Relaxed structures from a DFT study of these cases:
- an O dangling bond (backed by one Si) with F in place of the O near the interface of amorphous SiO2 on monolayer MoS2
- an O dangling bond (backed by one Si) near the interface of amorphous SiO2 on monolayer MoS2

They can include metastable forms and reference structures, such as a clean host or a free molecule. Learned potentials proposed many of the starting structures, and made any amorphous part.

A periodic cell (H7Mo16O86S32Si41, charge -1), relaxed in r2SCAN+rVV10:
182
Lattice="12.6898 0 0 0 10.9897 0 0 0 22.2049" pbc="T T T"
S 2.467 2.735 1.482
S 5.644 2.73 1.481
S 8.815 2.723 1.478
S 11.988 2.728 1.477
S 0.886 5.482 1.486
S 4.056 5.474 1.492
S 7.224 5.466 1.489
S 10.402 5.473 1.484
S 2.481 8.219 1.521
S 5.642 8.22 1.489
S 8.815 8.225 1.483
S 11.977 8.216 1.496
S 0.881 10.97 1.489
S 4.051 10.971 1.483
S 7.223 10.969 1.478
S 10.4 10.962 1.478
Mo 0.884 1.814 3.039
Mo 4.056 1.816 3.034
Mo 7.229 1.81 3.037
Mo 10.401 1.808 3.036
Mo 2.469 4.561 3.048
Mo 5.641 4.555 3.048
Mo 8.817 4.551 3.039
Mo 11.988 4.562 3.035
Mo 7.236 7.302 3.037
Mo 10.394 7.304 3.045
Mo 8.809 10.05 3.037
Mo 5.639 10.059 3.041
Mo 11.984 10.052 3.044
Mo 0.878 7.305 3.053
Mo 4.063 7.299 3.055
Mo 2.469 10.064 3.053
S 2.47 2.726 4.598
S 5.643 2.722 4.599
S 8.818 2.72 4.597
S 11.987 2.736 4.579
S 0.876 5.472 4.606
S 4.057 5.467 4.609
S 7.234 5.47 4.598
S 10.398 5.468 4.593
S 2.47 8.226 4.609
S 5.654 8.22 4.591
S 8.809 8.22 4.599
S 11.978 8.221 4.607
S 0.877 10.977 4.605
S 4.055 10.987 4.594
S 7.226 10.971 4.598
S 10.389 10.962 4.583
H 4.907 8.825 6.808
O 11.111 1.386 7.123
H 11.776 6.714 7.214
O 4.621 9.574 7.343
H 10.761 0.571 7.498
O 10.954 3.98 7.674
H 10.21 8.372 7.722
O 10.996 6.659 7.776
O 9.68 9.186 7.778
O 0.612 2.749 7.922
O 7.184 9.899 8.04
Si 11.67 2.58 8.052
Si 5.635 10.12 8.475
Si 10.808 5.28 8.641
O 5.254 0.679 8.725
Si 8.401 9.107 8.768
O 3.078 2.168 8.875
O 7.995 7.579 9.108
Si 1.523 2.352 9.22
O 9.311 5.325 9.237
Si 4.535 1.861 9.542
O 5.486 3.154 9.476
O 6.596 5.426 9.508
O 11.366 2.258 9.63
O 11.978 5.16 9.749
O 0.895 0.933 9.77
Si 8.016 6.134 9.806
O 5.49 9.312 9.863
O 8.714 9.825 10.177
Si 5.524 4.527 10.325
O 4.039 5.152 10.293
O 1.282 3.486 10.37
O 1.633 6.078 10.438
O 11.165 10.764 10.432
Si 12.115 1.084 10.472
Si 0.559 4.899 10.71
O 3.664 7.671 10.724
O 4.364 1.576 11.123
Si 3.112 6.215 11.071
Si 4.505 8.972 11.082
Si 9.673 10.718 11.091
O 9.092 1.252 11.151
O 3.44 10.169 11.313
O 8.104 6.107 11.42
O 5.864 4.386 11.908
O 12.411 1.497 12.008
O 10.544 5.995 11.99
Si 3.715 0.532 12.17
O 9.119 3.687 12.185
O 0.16 5.016 12.289
O 6.954 2.155 12.409
Si 8.577 2.169 12.393
Si 9.129 5.31 12.381
O 5.438 8.779 12.393
O 0.713 10.099 12.527
O 9.715 10.124 12.599
O 2.328 1.163 12.697
O 3.079 5.982 12.679
O 12.511 7.635 12.748
Si 0.798 0.69 12.914
Si 11.863 6.162 12.911
Si 6.055 3.313 13.108
O 4.746 0.111 13.348
Si 0.661 8.797 13.487
O 7.282 10.365 13.538
Si 5.762 9.85 13.58
O 9.043 1.371 13.742
O 4.641 2.807 13.726
O 2.179 8.246 13.719
Si 8.83 10.74 13.836
O 8.854 5.631 13.923
Si 2.747 6.76 14.065
O 0.374 0.905 14.443
O 6.893 3.882 14.37
O 11.39 6.029 14.451
O 1.572 6.026 14.931
O 4.119 6.856 14.927
O 0.013 9.308 14.895
O 5.511 9.12 14.982
Si 9.886 6.073 15.089
O 2.793 3.854 15.237
O 9.323 10.123 15.219
Si 4.062 2.88 15.253
O 9.325 7.521 15.527
Si 0.231 10.764 15.603
O 3.576 1.424 15.751
Si 4.797 7.979 15.88
Si 6.784 3.664 15.996
Si 1.784 4.83 16.018
O 5.179 3.494 16.247
O 9.93 5.021 16.299
Si 9.21 8.931 16.307
O 1.625 10.733 16.41
O 11.737 0.242 16.541
O 7.597 2.374 16.482
O 0.488 3.962 16.5
O 3.629 8.698 16.739
O 7.378 4.953 16.794
O 5.905 7.409 16.924
Si 2.669 0.85 16.962
O 7.821 9.129 17.122
O 10.487 8.948 17.278
O 2.433 5.46 17.371
Si 8.855 4.901 17.518
O 9.572 1.169 17.619
O 1.874 2.058 17.678
Si 11.097 0.873 17.892
Si 0.597 3.05 17.871
O 3.594 0.075 18.022
Si 8.245 2.078 18.018
Si 6.64 8.421 18
O 11.971 2.21 18.24
Si 3.823 9.471 18.16
O 8.98 3.562 18.365
O 9.172 6.201 18.421
O 5.38 9.272 18.599
O 12.615 8.508 18.748
Si 11.108 9.124 18.758
Si 2.103 5.261 18.965
O 7.284 1.538 19.082
O 0.985 4.073 19.069
O 2.67 8.884 19.133
O 11.246 10.718 19.059
O 7.388 7.806 19.296
H 4.022 4.216 19.48
O 1.494 6.6 19.605
Si 8.877 7.226 19.629
Si 1.27 8.2 19.606
O 10.065 8.341 19.741
O 3.45 4.923 19.792
H 8.336 5.678 21.123
O 8.859 6.483 21.069
O 0.92 8.763 21.083
H 1.649 8.78 21.713

A periodic cell (H7Mo16O86S32Si41, net moment 1 μB), relaxed in r2SCAN+rVV10:
182
Lattice="12.6898 0 0 0 10.9897 0 0 0 22.2049" pbc="T T T"
S 0.834 0.014 1.525
S 4.003 0.016 1.52
S 7.176 0.014 1.518
S 10.353 0.007 1.516
S 2.42 2.769 1.518
S 5.596 2.763 1.519
S 8.769 2.757 1.517
S 11.941 2.762 1.514
S 0.84 5.516 1.522
S 4.007 5.508 1.526
S 7.178 5.501 1.525
S 10.358 5.508 1.52
S 5.594 8.255 1.523
S 8.771 8.262 1.522
S 11.932 8.251 1.532
S 2.431 8.256 1.555
Mo 0.838 1.848 3.075
Mo 7.182 1.845 3.075
Mo 10.355 1.842 3.072
Mo 4.008 1.85 3.071
Mo 2.422 4.595 3.083
Mo 5.593 4.59 3.08
Mo 8.772 4.586 3.074
Mo 11.941 4.596 3.071
Mo 0.831 7.34 3.088
Mo 4.015 7.333 3.087
Mo 7.189 7.338 3.071
Mo 10.348 7.338 3.081
Mo 2.422 10.099 3.088
Mo 5.591 10.093 3.077
Mo 8.762 10.085 3.074
Mo 11.938 10.086 3.08
S 0.83 0.022 4.641
S 4.007 0.031 4.631
S 7.178 0.016 4.634
S 10.341 0.006 4.618
S 2.423 2.76 4.634
S 5.595 2.759 4.634
S 8.772 2.756 4.633
S 11.942 2.77 4.613
S 0.83 5.506 4.642
S 4.01 5.503 4.642
S 7.186 5.505 4.63
S 10.351 5.503 4.63
S 2.424 8.26 4.642
S 5.607 8.252 4.622
S 8.762 8.254 4.635
S 11.932 8.255 4.643
H 4.848 8.778 6.864
O 11.14 1.363 7.125
H 11.839 6.725 7.272
O 4.615 9.574 7.352
H 10.78 0.553 7.502
O 10.973 3.965 7.667
H 10.24 8.375 7.714
O 11.028 6.649 7.787
O 9.704 9.185 7.766
O 0.633 2.737 7.919
Si 11.691 2.566 8.047
O 7.198 9.877 8.019
Si 5.654 10.104 8.468
Si 10.83 5.263 8.636
O 5.288 0.665 8.724
Si 8.421 9.097 8.748
O 3.1 2.146 8.866
O 8.027 7.567 9.092
Si 1.546 2.334 9.212
O 9.331 5.306 9.228
O 5.506 3.148 9.447
Si 4.56 1.85 9.525
O 6.614 5.425 9.484
O 11.385 2.244 9.625
O 0.916 0.916 9.766
O 11.992 5.131 9.751
Si 8.038 6.123 9.786
O 5.522 9.288 9.855
O 8.727 9.818 10.161
Si 5.537 4.524 10.287
O 4.054 5.149 10.262
O 1.309 3.466 10.368
O 1.643 6.063 10.433
O 11.185 10.748 10.426
Si 12.134 1.069 10.461
Si 0.578 4.874 10.703
O 3.671 7.664 10.718
O 9.111 1.237 11.146
O 4.4 1.579 11.113
Si 3.127 6.202 11.05
Si 4.524 8.959 11.065
Si 9.691 10.702 11.072
O 3.47 10.166 11.29
O 8.119 6.09 11.404
O 5.872 4.378 11.876
O 12.429 1.48 12.002
O 10.563 5.989 11.982
Si 3.743 0.528 12.145
O 9.14 3.675 12.185
O 0.178 4.994 12.286
O 6.976 2.148 12.411
Si 8.6 2.156 12.382
Si 9.148 5.3 12.36
O 5.447 8.764 12.388
O 0.749 10.087 12.508
O 9.73 10.107 12.585
O 2.358 1.16 12.677
O 3.105 5.957 12.662
O 12.54 7.619 12.725
Si 0.831 0.679 12.89
Si 11.888 6.149 12.893
Si 6.061 3.31 13.069
O 4.767 0.107 13.333
Si 0.695 8.779 13.456
O 7.296 10.348 13.538
Si 5.772 9.839 13.564
O 9.056 1.358 13.739
O 4.659 2.802 13.713
O 2.211 8.229 13.698
Si 8.845 10.724 13.814
O 8.871 5.62 13.909
Si 2.772 6.74 14.04
O 6.89 3.907 14.341
O 0.422 0.886 14.43
O 11.411 6.033 14.439
O 1.594 6.015 14.916
O 4.141 6.835 14.913
O 0.045 9.282 14.87
O 5.517 9.12 14.975
Si 9.906 6.079 15.059
Si 4.064 2.858 15.228
O 2.809 3.841 15.233
O 9.339 10.125 15.212
O 9.322 7.509 15.524
Si 0.271 10.734 15.57
O 3.587 1.403 15.735
Si 6.767 3.689 15.944
Si 4.81 7.966 15.858
Si 1.798 4.824 16.004
O 5.192 3.453 16.241
O 9.936 5.031 16.286
Si 9.227 8.927 16.29
O 7.586 2.352 16.416
O 1.642 10.705 16.414
O 11.763 0.217 16.504
O 0.504 3.947 16.483
O 3.646 8.668 16.735
O 7.385 4.918 16.806
Si 2.684 0.828 16.948
O 5.931 7.395 16.897
O 7.843 9.137 17.12
O 10.507 8.937 17.259
O 2.443 5.443 17.364
Si 8.874 4.923 17.501
O 9.618 1.09 17.64
O 1.89 2.036 17.669
Si 8.388 2.1 17.813
Si 11.186 0.819 17.878
Si 0.621 3.038 17.852
O 3.627 0.063 18.003
Si 6.655 8.406 17.973
Si 3.839 9.453 18.147
O 11.985 2.191 18.212
O 9.016 3.527 18.298
O 9.181 6.154 18.472
O 5.407 9.272 18.575
O 12.653 8.467 18.709
Si 11.15 9.076 18.733
O 7.275 1.488 18.84
Si 2.118 5.24 18.958
O 11.296 10.677 19.044
O 0.993 4.056 19.056
O 2.693 8.879 19.131
O 7.401 7.793 19.273
H 3.96 4.098 19.519
O 1.538 6.584 19.608
Si 1.298 8.18 19.602
Si 8.882 7.224 19.65
O 10.098 8.31 19.716
O 3.464 4.877 19.779
O 8.842 6.54 21.108
O 0.904 8.748 21.061
H 8.048 6.067 21.375
H 1.585 8.724 21.744

A periodic cell (H7Mo16O86S32Si41, charge +1), relaxed in r2SCAN+rVV10:
182
Lattice="12.6898 0 0 0 10.9897 0 0 0 22.2049" pbc="T T T"
S 2.515 2.733 1.471
S 5.689 2.728 1.479
S 8.858 2.722 1.475
S 12.032 2.728 1.466
S 0.933 5.481 1.471
S 4.102 5.477 1.483
S 7.266 5.466 1.489
S 10.444 5.474 1.476
S 2.527 8.216 1.492
S 5.685 8.222 1.479
S 8.858 8.226 1.48
S 12.025 8.213 1.484
S 0.93 10.967 1.478
S 4.1 10.969 1.473
S 7.268 10.969 1.477
S 10.442 10.963 1.47
Mo 0.928 1.815 3.022
Mo 4.099 1.814 3.023
Mo 7.274 1.809 3.03
Mo 10.447 1.806 3.023
Mo 2.513 4.559 3.029
Mo 5.682 4.554 3.037
Mo 8.862 4.553 3.03
Mo 12.033 4.562 3.019
Mo 0.928 7.309 3.029
Mo 4.104 7.305 3.041
Mo 7.276 7.306 3.026
Mo 10.438 7.302 3.03
Mo 12.028 10.049 3.025
Mo 2.517 10.053 3.031
Mo 5.683 10.056 3.031
Mo 8.853 10.051 3.028
S 2.513 2.727 4.578
S 5.685 2.721 4.583
S 8.867 2.72 4.582
S 12.035 2.735 4.556
S 0.925 5.474 4.579
S 4.098 5.469 4.589
S 7.276 5.471 4.582
S 10.446 5.469 4.578
S 2.514 8.225 4.588
S 5.696 8.223 4.58
S 8.855 8.219 4.581
S 12.028 8.22 4.582
S 0.925 10.974 4.576
S 4.098 10.98 4.575
S 7.271 10.969 4.584
S 10.441 10.962 4.564
O 11.123 1.438 7.074
H 4.47 8.602 7.282
O 4.554 9.558 7.325
H 10.732 0.651 7.47
O 10.959 4.02 7.667
H 10.156 8.337 7.698
O 9.6 9.136 7.686
H 11.996 6.967 7.83
O 0.615 2.776 7.917
O 11.071 6.705 7.866
Si 11.673 2.616 8.045
O 7.13 9.879 7.994
Si 5.59 10.111 8.456
O 5.236 0.68 8.666
Si 10.808 5.295 8.675
Si 8.352 9.093 8.725
O 3.072 2.169 8.863
O 7.95 7.572 9.096
Si 1.518 2.349 9.218
O 9.287 5.33 9.2
Si 4.529 1.848 9.525
O 5.489 3.137 9.479
O 6.576 5.415 9.514
O 11.35 2.253 9.604
O 0.877 0.925 9.736
O 11.967 5.133 9.783
Si 7.995 6.129 9.801
O 5.45 9.289 9.831
O 8.7 9.835 10.111
Si 5.517 4.506 10.338
O 4.025 5.113 10.312
Si 12.099 1.073 10.447
O 1.272 3.46 10.386
O 1.623 6.053 10.448
O 11.145 10.759 10.393
Si 0.554 4.872 10.74
O 3.662 7.635 10.713
O 9.069 1.242 11.132
O 4.369 1.532 11.099
Si 3.103 6.186 11.083
Si 4.487 8.947 11.073
Si 9.651 10.71 11.05
O 3.418 10.136 11.307
O 8.107 6.1 11.411
O 5.868 4.372 11.921
O 12.396 1.477 11.985
O 10.543 5.976 12.001
Si 3.701 0.505 12.151
O 9.101 3.674 12.181
O 0.159 4.995 12.318
O 6.943 2.135 12.431
Si 8.568 2.152 12.384
Si 9.122 5.296 12.376
O 5.438 8.769 12.372
O 0.702 10.085 12.517
O 9.69 10.098 12.554
O 2.318 1.155 12.664
O 3.066 5.966 12.692
O 12.509 7.618 12.756
Si 0.791 0.679 12.89
Si 11.86 6.147 12.924
Si 6.047 3.296 13.119
O 4.73 0.097 13.336
Si 0.659 8.787 13.482
O 7.272 10.356 13.53
Si 5.753 9.84 13.561
O 9.048 1.348 13.726
O 4.628 2.814 13.748
O 2.178 8.242 13.719
Si 8.826 10.716 13.802
O 8.839 5.614 13.922
Si 2.737 6.755 14.072
O 0.388 0.9 14.428
O 6.891 3.851 14.397
O 11.378 6.024 14.464
O 4.111 6.842 14.936
O 0.015 9.304 14.893
O 1.56 6.037 14.953
O 5.508 9.11 14.967
Si 9.871 6.063 15.081
O 9.328 10.102 15.19
Si 4.04 2.876 15.268
O 2.808 3.89 15.3
O 9.293 7.494 15.551
Si 0.226 10.764 15.584
O 3.529 1.424 15.753
Si 4.794 7.976 15.867
Si 6.76 3.65 16.008
Si 1.771 4.858 16.053
O 5.177 3.437 16.285
O 9.908 5.012 16.303
Si 9.205 8.926 16.289
O 11.708 0.253 16.504
O 7.574 2.339 16.522
O 0.484 3.966 16.525
O 1.583 10.744 16.453
O 3.631 8.7 16.732
O 7.361 4.911 16.842
O 5.909 7.411 16.916
Si 2.643 0.856 16.979
O 7.825 9.153 17.123
O 10.488 8.944 17.263
O 2.378 5.506 17.424
Si 8.852 4.913 17.525
O 9.582 1.104 17.698
O 1.872 2.067 17.725
Si 11.146 0.84 17.894
Si 0.592 3.058 17.891
O 3.587 0.079 18.027
Si 8.332 2.098 17.966
Si 6.638 8.429 17.982
Si 3.819 9.473 18.147
O 11.964 2.2 18.249
O 9.006 3.551 18.367
O 9.167 6.174 18.468
O 5.384 9.288 18.589
O 12.64 8.462 18.732
Si 11.138 9.085 18.728
Si 2.07 5.265 19.012
O 7.339 1.556 19.085
O 0.944 4.082 19.103
O 2.664 8.884 19.125
O 11.313 10.681 19.051
O 7.393 7.824 19.285
H 3.993 4.209 19.427
Si 8.875 7.246 19.635
Si 1.288 8.185 19.626
O 1.498 6.592 19.727
O 10.088 8.334 19.734
O 3.425 4.881 19.814
O 8.835 6.541 21.101
O 0.986 8.733 21.137
H 8.218 5.807 21.177
H 0.934 9.691 21.218

A periodic cell (H7Mo16O86S32Si41, net moment 1 μB), relaxed in HSE06+D3(BJ):
182
Lattice="12.6898 0 0 0 10.9897 0 0 0 22.2049" pbc="T T T"
S 0.777 0.062 1.54
S 3.946 0.064 1.535
S 7.12 0.062 1.533
S 10.297 0.055 1.532
S 2.363 2.816 1.535
S 5.54 2.81 1.535
S 8.713 2.804 1.533
S 11.884 2.809 1.531
S 7.123 5.548 1.54
S 0.782 5.562 1.539
S 3.95 5.553 1.541
S 10.303 5.554 1.538
S 5.537 8.302 1.538
S 8.715 8.309 1.536
S 11.876 8.299 1.544
S 2.374 8.303 1.571
Mo 0.781 1.894 3.071
Mo 3.951 1.897 3.068
Mo 7.126 1.892 3.072
Mo 10.298 1.889 3.069
Mo 2.365 4.641 3.08
Mo 5.536 4.637 3.076
Mo 8.716 4.634 3.071
Mo 11.885 4.643 3.069
Mo 0.774 7.386 3.083
Mo 3.957 7.379 3.081
Mo 7.134 7.385 3.066
Mo 10.293 7.385 3.076
Mo 2.365 10.146 3.083
Mo 5.534 10.141 3.072
Mo 8.705 10.132 3.069
Mo 11.881 10.133 3.075
S 0.774 0.068 4.616
S 3.95 0.078 4.606
S 7.122 0.063 4.61
S 10.284 0.053 4.595
S 2.366 2.807 4.612
S 5.538 2.806 4.611
S 8.716 2.803 4.61
S 11.886 2.817 4.59
S 3.954 5.55 4.619
S 0.773 5.554 4.618
S 7.131 5.553 4.607
S 10.294 5.55 4.606
S 2.366 8.306 4.616
S 5.551 8.297 4.593
S 8.706 8.302 4.609
S 11.876 8.303 4.617
H 4.896 8.884 6.732
O 11.154 1.376 7.1
H 11.865 6.704 7.251
O 4.622 9.608 7.301
H 10.783 0.57 7.464
O 10.991 3.963 7.676
H 10.219 8.318 7.712
O 11.067 6.641 7.78
O 9.684 9.124 7.753
O 0.646 2.726 7.91
Si 11.706 2.561 8.035
O 7.191 9.853 8.011
Si 5.647 10.099 8.441
Si 10.854 5.265 8.633
O 5.301 0.656 8.738
Si 8.411 9.077 8.744
O 3.108 2.132 8.871
O 8.012 7.563 9.138
Si 1.552 2.32 9.201
O 9.358 5.325 9.224
Si 4.565 1.837 9.532
O 5.506 3.135 9.464
O 6.649 5.385 9.5
O 11.401 2.221 9.608
O 0.924 0.901 9.746
O 12.011 5.133 9.752
Si 8.057 6.108 9.801
O 5.476 9.255 9.802
O 8.732 9.836 10.13
Si 5.559 4.507 10.303
O 4.09 5.156 10.277
Si 12.149 1.051 10.447
O 1.309 3.448 10.356
O 1.671 6.035 10.434
O 11.19 10.74 10.425
Si 0.594 4.86 10.697
O 3.669 7.652 10.768
O 4.4 1.561 11.117
Si 3.144 6.183 11.068
Si 4.533 8.951 11.053
Si 9.693 10.698 11.058
O 9.121 1.233 11.15
O 3.482 10.152 11.295
O 8.143 6.056 11.417
O 5.883 4.357 11.891
O 12.454 1.451 11.985
O 10.58 5.974 11.992
Si 3.753 0.509 12.148
O 9.178 3.658 12.209
O 0.193 4.984 12.278
O 5.502 8.786 12.343
Si 8.629 2.145 12.394
O 7.01 2.152 12.444
Si 9.174 5.28 12.374
O 0.773 10.058 12.517
O 9.716 10.085 12.562
O 2.37 1.131 12.69
O 3.107 5.919 12.673
O 12.544 7.605 12.735
Si 0.843 0.652 12.885
Si 11.906 6.131 12.892
Si 6.088 3.307 13.092
O 4.779 0.092 13.331
Si 0.71 8.754 13.463
Si 5.792 9.833 13.547
O 7.308 10.352 13.561
O 9.092 1.334 13.738
O 4.699 2.791 13.748
O 2.212 8.182 13.711
Si 8.863 10.705 13.805
O 8.904 5.604 13.921
Si 2.782 6.701 14.051
O 0.412 0.864 14.415
O 6.91 3.92 14.359
O 11.439 6.004 14.439
O 1.626 5.971 14.944
O 4.159 6.807 14.904
O 5.521 9.087 14.938
O 0.072 9.265 14.875
Si 9.941 6.063 15.064
O 9.371 10.097 15.192
Si 4.111 2.845 15.262
O 2.847 3.809 15.273
O 9.365 7.493 15.525
Si 0.307 10.718 15.56
O 3.661 1.393 15.783
Si 4.83 7.942 15.835
Si 6.802 3.693 15.956
Si 1.832 4.79 16.036
O 5.236 3.454 16.267
O 9.972 5.03 16.302
Si 9.252 8.912 16.279
O 7.617 2.348 16.416
O 1.699 10.698 16.363
O 11.827 0.188 16.529
O 0.543 3.909 16.514
O 3.675 8.642 16.72
O 7.43 4.905 16.828
O 5.957 7.376 16.866
Si 2.725 0.799 16.956
O 7.858 9.12 17.089
O 10.513 8.931 17.268
O 2.467 5.41 17.395
Si 8.917 4.909 17.517
O 9.668 1.075 17.617
O 1.917 1.987 17.686
Si 8.449 2.087 17.781
Si 11.229 0.792 17.887
Si 0.663 2.999 17.877
Si 6.679 8.381 17.944
O 3.637 0.012 18.018
Si 3.857 9.403 18.14
O 12.023 2.159 18.235
O 9.06 3.501 18.294
O 9.223 6.109 18.517
O 5.429 9.232 18.558
O 12.666 8.456 18.713
Si 11.162 9.057 18.738
O 7.339 1.446 18.821
Si 2.134 5.217 18.985
O 1.04 4.008 19.083
O 2.713 8.812 19.11
O 11.302 10.656 19.055
O 7.432 7.768 19.234
H 3.974 4.107 19.605
O 1.514 6.552 19.609
Si 1.308 8.151 19.601
Si 8.899 7.207 19.66
O 10.116 8.287 19.717
O 3.478 4.895 19.822
O 8.822 6.559 21.127
O 0.938 8.732 21.054
H 8.009 6.141 21.416
H 1.597 8.664 21.751

A periodic cell (H7Mo16O86S32Si41, charge -1), relaxed in HSE06+D3(BJ):
182
Lattice="12.6898 0 0 0 10.9897 0 0 0 22.2049" pbc="T T T"
S 0.838 0.047 1.488
S 4.009 0.049 1.482
S 7.182 0.046 1.48
S 10.357 0.039 1.479
S 2.424 2.802 1.483
S 5.603 2.797 1.484
S 8.773 2.789 1.481
S 11.945 2.795 1.48
S 0.843 5.547 1.488
S 4.014 5.539 1.494
S 7.182 5.53 1.495
S 10.362 5.538 1.488
S 2.44 8.285 1.524
S 5.6 8.285 1.49
S 8.774 8.291 1.485
S 11.935 8.282 1.495
Mo 0.841 1.88 3.021
Mo 4.013 1.883 3.015
Mo 7.188 1.876 3.02
Mo 10.358 1.874 3.018
Mo 2.427 4.627 3.03
Mo 5.598 4.621 3.031
Mo 8.777 4.617 3.024
Mo 11.946 4.628 3.019
Mo 0.835 7.371 3.033
Mo 4.021 7.364 3.036
Mo 7.195 7.369 3.019
Mo 10.353 7.37 3.026
Mo 2.427 10.131 3.032
Mo 5.597 10.126 3.021
Mo 8.767 10.116 3.018
Mo 11.942 10.118 3.024
S 10.346 0.037 4.544
S 11.946 2.801 4.541
S 5.612 8.286 4.549
S 7.184 0.047 4.559
S 0.835 0.053 4.565
S 4.011 0.066 4.552
S 2.427 2.791 4.56
S 5.6 2.787 4.561
S 8.776 2.785 4.56
S 0.834 5.539 4.568
S 4.014 5.534 4.572
S 7.193 5.537 4.561
S 10.357 5.535 4.558
S 2.427 8.293 4.567
S 8.768 8.287 4.56
S 11.937 8.288 4.567
H 4.922 8.964 6.67
O 11.133 1.399 7.088
H 11.831 6.704 7.248
O 4.627 9.672 7.249
H 10.76 0.592 7.447
O 10.972 3.975 7.684
H 10.185 8.32 7.73
O 11.042 6.648 7.791
O 9.646 9.125 7.766
O 0.626 2.735 7.918
Si 11.686 2.571 8.041
O 7.165 9.867 8.039
Si 5.614 10.113 8.443
Si 10.832 5.272 8.649
O 5.275 0.663 8.785
Si 8.381 9.082 8.769
O 3.083 2.137 8.89
Si 1.525 2.322 9.216
O 9.335 5.336 9.236
O 7.98 7.566 9.156
O 5.473 3.148 9.499
O 6.633 5.38 9.533
Si 4.535 1.849 9.571
O 11.376 2.22 9.607
O 0.893 0.899 9.743
O 11.991 5.137 9.761
Si 8.036 6.114 9.829
O 5.39 9.217 9.758
O 8.706 9.838 10.152
O 4.082 5.184 10.316
O 1.275 3.446 10.371
Si 5.542 4.514 10.353
O 1.652 6.027 10.445
O 11.158 10.743 10.428
Si 12.121 1.05 10.454
Si 0.568 4.862 10.718
O 3.607 7.673 10.823
Si 3.113 6.19 11.107
Si 4.494 8.966 11.058
Si 9.665 10.709 11.08
O 9.095 1.243 11.157
O 4.356 1.587 11.153
O 3.461 10.181 11.298
O 8.129 6.072 11.44
O 5.868 4.362 11.935
O 12.431 1.449 11.987
O 10.561 5.974 12.005
Si 3.721 0.523 12.183
O 9.153 3.665 12.207
O 0.168 4.988 12.294
O 5.503 8.823 12.315
O 6.983 2.156 12.447
Si 8.602 2.153 12.41
Si 9.154 5.284 12.402
O 0.742 10.057 12.54
O 9.697 10.097 12.578
O 2.331 1.13 12.72
O 3.062 5.917 12.705
O 12.519 7.608 12.762
Si 0.803 0.65 12.912
Si 11.879 6.134 12.92
Si 6.079 3.306 13.144
O 4.748 0.089 13.354
Si 0.677 8.759 13.501
Si 5.781 9.841 13.552
O 7.29 10.374 13.562
O 9.081 1.344 13.742
O 2.179 8.183 13.741
O 4.678 2.791 13.776
Si 8.845 10.719 13.831
O 8.886 5.603 13.943
Si 2.748 6.703 14.087
O 0.346 0.872 14.427
O 6.912 3.889 14.398
O 11.415 5.995 14.458
O 4.131 6.807 14.923
O 5.518 9.057 14.917
O 0.039 9.28 14.904
O 1.593 5.972 14.975
Si 9.918 6.049 15.104
O 9.353 10.088 15.2
Si 4.111 2.864 15.304
O 2.832 3.818 15.297
O 9.362 7.497 15.53
Si 0.261 10.74 15.596
O 3.65 1.409 15.815
Si 4.817 7.942 15.846
Si 6.824 3.656 16.021
Si 1.811 4.787 16.065
O 5.226 3.491 16.286
O 9.969 5.014 16.323
Si 9.23 8.909 16.297
O 1.677 10.727 16.354
O 7.635 2.36 16.483
O 0.523 3.911 16.543
O 11.797 0.202 16.572
O 3.662 8.671 16.706
O 7.428 4.931 16.828
O 5.929 7.38 16.885
Si 2.704 0.813 16.979
O 7.829 9.105 17.088
O 10.487 8.931 17.289
O 2.444 5.423 17.419
Si 8.904 4.865 17.546
O 9.615 1.135 17.601
O 1.896 1.998 17.71
Si 11.13 0.835 17.906
Si 0.629 2.996 17.908
O 3.589 0.007 18.045
Si 8.29 2.041 18.009
Si 6.659 8.385 17.965
Si 3.837 9.406 18.145
O 12.001 2.164 18.273
O 9.032 3.514 18.364
O 9.223 6.136 18.483
O 5.394 9.214 18.581
O 12.625 8.477 18.746
Si 11.12 9.092 18.762
Si 2.107 5.224 19.007
O 7.335 1.494 19.068
O 1.021 4.012 19.11
O 2.688 8.783 19.096
O 11.256 10.682 19.073
O 7.416 7.766 19.25
H 4.041 4.224 19.537
O 1.463 6.551 19.634
Si 8.893 7.201 19.64
Si 1.276 8.155 19.602
O 10.086 8.306 19.746
O 3.455 4.918 19.843
O 8.826 6.522 21.105
O 0.957 8.753 21.067
H 8.188 5.817 21.223
H 1.672 8.72 21.707
